r²SCAN run on a-In-Zn-O (cation ratio In:Zn = 1:1), O atom (bonded to 1 In and 2 Zn; 2.53 Å from the defect) at an O vacancy with one H 2.0 Å away (charge -1; as H on metal; the missing O was bonded to 1 In and 3 Zn; the metals nearest to the vacant site are In at 1.6 Å, Zn at 1.9 Å, Zn at 2.1 Å, Zn at 2.6 Å and Zn at 3.3 Å) (remark: such values missed their lab check; a learned potential made the glass; it may ionize in a larger cell; metals trap two of the electrons, and in HSE06 such forms are almost never as stable as charge +1; the sign means little, as η is near 1) finished: quadrupole coupling C_Q of ¹⁷O = 4.64 MHz, field-gradient asymmetry η = 0.94
HSE06 ΔSCF run on a-Al2O3 on a-SiO2, O atom (bonded to 3 Al at 1.80 to 1.81 Å; 2.7 Å from the defect's centre; 0.5 Å into the amorphous Al2O3 from the interface) at interstitial H (charge -1; 1.4 Å into the amorphous SiO2 from the interface) in a stack (remark: atoms' shifts narrowly missed their lab check; one small model of the interface) finished: core-level O 1s binding-energy shift (relative to the same atom without the defect) = -1.04 eV
G0W0@ωB97X-D3(BJ)//ωB97X-D3(BJ) run on gaseous Ru(C6H6)2, name: bis(benzene)ruthenium (remark: not checked against measurements) finished: binding energy of occupied level 13 (counted from the highest, with levels of like energy grouped) = 14.5 eV, binding energy of occupied level 14 (counted from the highest, with levels of like energy grouped) = 15.2 eV, binding energy of occupied level 15 (counted from the highest, with levels of like energy grouped) = 15.2 eV, binding energy of occupied level 16 (counted from the highest, with levels of like energy grouped) = 15.6 eV, binding energy of occupied level 17 (counted from the highest, with levels of like energy grouped) = 16.2 eV, binding energy of occupied level 18 (counted from the highest, with levels of like energy grouped) = 16.6 eV
RPBE on r2SCAN geometries run on hexagonal ZrB2 (P6/mmm, hexagonal), dissolved Fe, rich limits from the elemental reference phases or the onset of spontaneous vacancy formation, neglecting secondary compound phases (remark: not checked against measurements; may not be converged with the cell's size; this route is in doubt) finished: equilibrium activation energy of diffusion as an interstitial, from its most stable site (Zr-rich) = 5.85 eV, equilibrium activation energy of diffusion as an interstitial, from its most stable site (B-rich) = 7.50 eV
r²SCAN run on orthorhombic Al3Ni5 (Cmmm, orthorhombic), rearranged defect that began as N on Al's site, started at the Al 4j position, cell setting a < b (remark: a host atom left its site as it relaxed) finished: relaxation volume (192-site supercell) = 1.3 Å³, distance from the defect atom to the nearest Ni atom = 1.79 Å, distance from the N defect atom to the center of the site where it began = 1.53 Å
optB88-vdW//rev-vdW-DF2 run on the reaction Si3H8* → SiH3SiH2SiH2* + H* on Co/Si-terminated CoSi(100) precovered with 2.6 acac per nm², 1.56 nm² cell, acac: acetylacetonate (remark: the same calculation in rev-vdW-DF2 missed its lab check on clean surfaces' barriers; the clean surface's cell may differ in width; the clean surface's value is doubtful) finished: energy of the transition state less that on the clean surface, both relative to the gas = 2.09 eV
r²SCAN run on amorphous mixed oxide of indium, gallium and zinc in the atomic proportions 5:1:3, In atom (bonded to 6 O; 3.31 Å from the defect) at an O vacancy (charge +2; the missing O was bonded to 2 In and 2 Zn; nearest metals In at 2.1 Å, Zn at 2.4 Å, In at 2.5 Å, Zn at 2.7 Å and Zn at 2.9 Å) (remark: such values missed their lab check, which had only other elements; a learned potential made the glass; includes a lasting rearrangement of the glass) finished: quadrupole coupling C_Q of ¹¹⁵In = -170 MHz, field-gradient asymmetry η = 0.87
HISS run on regular O atom near the interface of SiO2 on 4H-SiC(1-100), 2.0 Å into the amorphous SiO2 from interface 1, total charge +1, reaction: among the atoms of H in a bond of the channel, a step that breaks C-H and forms O-H (remark: one path at one site in one model; a more direct path may be much lower; the products have a lower arrangement; not checked against measurements) finished: reverse barrier = 1.61 eV
RPBE run on diffusion of the interstitial N along the (112)[1-10] symmetric tilt grain boundary in θ-CuAl2 (remark: not checked against measurements; some host atoms leave their sites in the lowest form) finished: segregation energy from the same defect in bulk CuAl2 (negative if bound) = -0.12 eV
r²SCAN run on rearranged form of bare monoclinic HfO2(001), then modified (added HCl: 5.7 per nm²), recoil ejection of HfCl2 from the surface, kick along the outward normal to the group HfCl2 as a whole with ligands that it shared with its neighbours, which has 5 Hf-O and 1 Cl-Hf bonds to the surface and whose Hf lies 2.20 Å below the highest atom, 1.06 nm² cell at 0 K finished: mean length of its Hf-O bonds to the surface (before the kick) = 2.11 Å, length of its Cl-Hf bond to the surface (before the kick) = 2.70 Å, mean Hf-Cl bond length within the group (before the kick) = 2.59 Å, total Bader charge of the group (before the kick) = 1.20 e, Bader charge of the kicked Hf (before the kick) = 2.60 e, mean Bader charge of the Hf bonded to it (before the kick) = 2.59 e
HSE06 run on Sb substituting for the Si of a Si dangling bond back-bonded to two N and one O, near the Si4O5N2/Si(001) interface, within non-crystalline Si4O5N2, 4.1 Å from interface no. 1 (remark: one site in one model) finished: net spin moment (charge state -1) = 1 μB, length of the Sb atom's shortest bond, to N (charge state -1) = 2.020 Å, intrinsic atomic orbital (IAO) charge of the Sb atom (charge state -1) = 0.91 e, largest Hirshfeld spin of one atom, on Sb (charge state -1) = 0.71 μB
r2SCAN+rVV10 on rescaled r2SCAN geometries run on trigonal Al3Ni2 (P-3m1, trigonal), S in an interstitial position (S_i), S on the Ni site with the host atom pushed off it, p(H2S) = p(H2) = 1 bar, assuming no compound formation (remark: not checked against measurements; the lowest interstitial has a host atom off its site, which may take a high barrier to reach; in the undisturbed crystal it would dissolve less, bind to vacancies more strongly and perhaps move faster) finished: log10 of the solubility in S atoms per host atom (100 °C) = -19.8, log10 of the solubility in S atoms per host atom (400 °C) = -11.9, log10 of the solubility in S atoms per host atom (800 °C) = -8.1
HSE06 on r2SCAN geometries run on amorphous In-Ga oxide (In:Ga = 3:1), O atom (bonded to 4 In; 2.83 Å from the defect) at interstitial H (charge -1; as a hydroxyl; nearest metals Ga at 2.3 Å, In at 2.7 Å, In at 2.8 Å, In at 2.9 Å and In at 3.1 Å) (remark: such values missed their lab check; a learned potential made the glass; metals trap two of the electrons, and in HSE06 such forms are almost never as stable as charge +1; includes a lasting rearrangement of the glass) finished: quadrupole coupling C_Q of ¹⁷O = 2.48 MHz
r2SCAN+rVV10 run on Mn_3 on Ru(0001) with every fcc hollow filled by H (remark: this method missed its lab check; reactions weren't searched for, so a lower one may exist) finished: energy of a form that breaks surface bonds, relative to the lowest intact form = -0.96 eV
rev-vdW-DF2//r2SCAN+rVV10 run on fluorine-passivated β-Ga2O3(010) with 11.6 fluorine atoms per nm², reaction Ga(THF)2* + 3 F* → Ga vacancy + GaF3(THF)2(g) at a top Ga atom (originally bonded to 3 F and 2 O), 1.37 nm² slab cell (remark: not checked against measurements; a state may be metastable; the surface is metastable, as it has a lower form) finished: desorption energy of the etch product = 3.72 eV
HSE06 on r2SCAN geometries run on a-In-Ga-O (cation ratio In:Ga = 1:1), O atom (bonded to 2 In and 1 Ga at 1.88 to 2.18 Å), no defects, quench #6 (remark: such values missed their lab check; a learned potential made the glass) finished: quadrupole coupling C_Q of ¹⁷O = 2.82 MHz
PBEsol on HSE06 geometries run on hexagonal La2O3, defect pair of an O self-interstitial and an Y-for-La substitution (O_i–Y_La), charge -1, spin 1/2, about Cs symmetry, nucleus: La with 7 O at 2.35 to 2.73 Å, 3.93 Å from the atom with the most spin (remark: this charge is never the stable one; the isotropic part lacks core polarization) finished: isotropic ¹³⁹La hyperfine coupling a = 23.3 MHz, axial ¹³⁹La hyperfine coupling b (A∥ = a + 2b) = 12.2 MHz
harmonic transition-state theory on RPBE//rev-vdW-DF2 run on reaction MoCp(CO)2(NO)* → MoCp(CO)(NO)* + CO* on Mo(110) precovered with 9.1 NH per nm², slab cell with a surface area of 1.75 nm² (remark: the layer has a lower arrangement that the search missed; the barrier may be too high, as the path starts above the reactants' lowest state; may be too fast, as any rise to the separated fragments isn't counted) finished: log10 of the forward rate constant in s⁻¹ (200 °C) = 0.6, log10 of the forward rate constant in s⁻¹ (300 °C) = 2.9, log10 of the forward rate constant in s⁻¹ (400 °C) = 4.5, log10 of the reaction probability per collision from the gas (300 °C, if the layer doesn't block it) = -0.1
GGA-PBEsol run on Si(111) with each topmost Si atom capped by a single OH group, band of the Si-O stretch of O bonded to Mo and Si (mixed with the Mo-O stretch of O bonded to Mo and Si; motion of the slab's own bonds; one mode per cell) at the reacting site after the step O-H* + MoO2Cl2 → O-MoO2Cl* + HCl, 1.2 nm² per periodic cell (remark: not checked against measurements; an idealized termination; the product may have lower forms; rough, from few k-points) finished: infrared intensity (per cell, summed over both in-plane directions) = 4.6 km/mol
HSE06-D3(BJ)//r2SCAN+rVV10 with a ωB97M-V cluster correction run on (101) surface of α-cristobalite SiO2 with a single-silanol density of 4.9 nm⁻², etch step (*NH)SiF2(CH3) + H2O(g) → *NH2 + SiF2(CH3)(OH)(g) (H2O breaking the last Si-N back bond), A_cell = 1.63 nm² (remark: r2SCAN+rVV10 missed its lab check on barriers) finished: activation barrier (from the adsorbed state) = 1.32 eV, transition-state energy (relative to the separated reactants) = 0.66 eV, reverse barrier (from the adsorbed products) = 1.30 eV
r2SCAN with a full core hole run on a-In-Ga-O (cation ratio In:Ga = 2:1), O atom (neighbours In at 2.08 Å (which has 6 O), In at 2.12 Å (6 O), In at 2.19 Å (6 O)), quenched, defect-free, sample ID 8, 1 eV broadening applied, energy calibrant: measured ZnO peak (remark: not checked against measurements; a learned potential made the glass) finished: peak cross-section of the O K-edge absorption (1st of 3 peaks) = 1.02 Mb, peak cross-section of the O K-edge absorption (2nd of 3 peaks) = 0.84 Mb, peak cross-section of the O K-edge absorption (3rd of 3 peaks) = 0.41 Mb
r2SCAN+rVV10//rev-vdW-DF2 run on Al(N(CH3)2)F adsorbed on Al/Ru-terminated RuAl(110) (remark: the same calculation in rev-vdW-DF2 missed its lab check; the slab's lower magnetic state isn't used) finished: formation energy (against Al(s), CH4(g), NH3(g), HF(g) and H2(g)) = -1.78 eV
ωB97X-D3(BJ) run on gaseous La(NH2)(NMe2)2⁺, doublet, cation of: amidobis(dimethylamido)lanthanum finished: lowest Hirshfeld spin population on one dimethylamido ligand = 0.03, highest Hirshfeld spin population on one dimethylamido ligand = 0.95
rev-vdW-DF2//r2SCAN+rVV10 run on sixfold-coordinated site on ScF3(100), reaction Sc* + 3 F* + 3 HCOOH(g) → Sc vacancy + Sc(HCOO)3(g) + 3 HF(g) at a top Sc atom (originally bonded to 6 F), 1.62 nm² slab cell (remark: r2SCAN+rVV10 missed its lab check on which materials etch; includes a rearrangement of the surface; the vacancy's form may be peculiar to r2SCAN+rVV10) finished: overall reaction energy per atom removed = 4.20 eV
binary-encounter-Bethe (BEB) theory on G0W0 levels//ωB97X-D3(BJ) run on gaseous CH2SiH3, name: silylmethyl radical (remark: this method missed its lab check) finished: peak total electron-impact ionization cross section = 7.44 Å²
LAK on r2SCAN geometries run on a-In-Zn-O (cation ratio In:Zn = 2:1), In atom (bonded to 4 O; 3.70 Å from the defect) at an O vacancy holding two H (charge 0; as two H on metals; the missing O was bonded to 4 In; nearest metals In at 1.7 Å, In at 2.4 Å, In at 2.4 Å, In at 2.8 Å and Zn at 3.7 Å) (remark: such values missed their lab check, which had only other elements; a learned potential made the glass; includes a lasting rearrangement of the glass) finished: quadrupole coupling C_Q of ¹¹⁵In = 322 MHz
r2SCAN+rVV10//rev-vdW-DF2 run on SiH3 adsorbate on RuSi(110) in the CsCl structure, terminated by both Ru and Si, carrying 12.3 preadsorbed O per nm², slab cell with a surface area of 0.97 nm² (remark: the same calculation in rev-vdW-DF2 missed its lab check on clean surfaces; the surface itself rearranges; the layer rearranges into a lower form than its reference; the search may have missed a lower arrangement of the layer; may include a further rebuilding of the surface) finished: formation energy (against SiH4(g) and H2(g)) = -0.27 eV, change in adsorption energy from the clean surface (positive if weaker) = 1.19 eV
r²SCAN run on a-In-Zn-O (cation ratio In:Zn = 1:3), Zn atom (bonded to 4 O; 3.90 Å from the defect) (the lower in shift of 2 such) at an O vacancy with one H 3.5 Å away (charge -1; as H on metal; the missing O was bonded to 1 In and 3 Zn; the metals nearest to the vacant site are Zn at 1.5 Å, Zn at 2.0 Å, Zn at 2.1 Å, In at 2.1 Å and In at 3.5 Å) (remark: not checked against measurements; a learned potential made the glass; it may ionize in a larger cell; metals trap two of the electrons, and in HSE06 such forms are almost never as stable as charge +1; without the cell's charged background, about 0.2 eV higher per unit of positive charge; with the core hole its sign may differ) finished: initial-state Zn 1s binding-energy shift (relative to its element's mean in the defect-free film) = -0.26 eV, initial-state Zn 1s binding-energy shift (relative to the same atom without the defect) = -0.06 eV
rev-vdW-DF2 on r2SCAN+rVV10 geometries run on one Cl atom on free-standing monolayer h-BN with a four-atom hole (one N and its three neighbours) whose 6 rim atoms are replaced by O (remark: r2SCAN+rVV10 missed the one such barrier measured; partly strain, at r2SCAN+rVV10's lattice constant) finished: energy relative to the free atom (at the transition state for passing through) = 0.82 eV, energy relative to ½ Cl2 (at the transition state for passing through) = 2.23 eV, energy relative to an adatom on the pristine sheet (at the transition state for passing through) = 1.56 eV
r2SCAN+rVV10 run on initially bare Ir(100), after adsorbing 3.4 Br per nm², removal of one surface atom as IrBr3(g), 1.18 nm² cell (remark: not checked against measurements; an upper bound) finished: removal energy (at the easiest site found, with any ligands taken from the surface) = 8.65 eV
rev-vdW-DF2//r2SCAN+rVV10 run on (100) facet of LiF, ligand transfer F* + BFCl2 → Cl* + BF2Cl, which hands Cl to a top Li atom (originally bonded to 5 F), 1.18 nm² slab cell (remark: not checked against measurements) finished: energy of the most strongly bound state found (relative to the separated reactants) = -0.89 eV, reaction energy (from the most strongly bound state found to the separated products) = 0.67 eV
HSE06 run on ZB GaAs, defect pair of a Ga vacancy and a Te-for-As substitution (V_Ga–Te_As), charge 0, spin 1, about C3v symmetry, nucleus: Ga with 4 As at 2.44 to 2.47 Å, 2.44 Å from the atom with the most spin, mean of 3 alike (remark: the ground state is unsure; probably depends on the cell's size) finished: net spin on the atom (in its Voronoi cell) = 0.007 electrons, net s spin on the atom (in its PAW sphere) = -0.003 electrons, net d spin on the atom (in its PAW sphere) = 0.006 electrons